Simulation summary

free-standing (101) slab of tetragonal (P42/nmc) HfO$_2$ with 6 cation layers, indexed on a 3.6 × 3.6 × 5.2 Å cell, bare, doped with 1 Ce for Hf per 45 Å² cell, dopants in the second cation layer | PBEsol on r2SCAN+rVV10 geometries (remark: the same calculation in r2SCAN+rVV10 missed its lab check; the doped film is only metastable) | segregation energy from the film's middle (negative if favorable) -0.027 eV per Ce